Calculated properties

Formula	Symmetry	System	Functional	Remark	Result
TiSnS3Se	C2/m	-	DFT (LDA)	-	electronic DOS in a window of about ±0.4 eV centered on the Fermi energy 0.304 states/eV per atom
AsKLiRb	F-43m	-	AM05	-	electronic DOS in a window of about ±0.2 eV centered on the Fermi energy 0.884 states/eV per atom; mean Fermi velocity ⟨v_F⟩ 0.865 10⁵ m/s
Au2BiGe2Sb	Pm	under uniaxial strain of +1% in the [001] direction	r2SCAN+SOC	-	electronic DOS in a window of about ±0.2 eV centered on the Fermi energy 0.433 states/eV per atom
Ag2MgSe4Si	I-42m	+3% strain along [001], no Poisson relaxation	PET-MAD-S 1.6 (machine-learned potential)	without LO-TO splitting	maximum zone-center phonon frequency (no LO-TO splitting) 403 cm^-1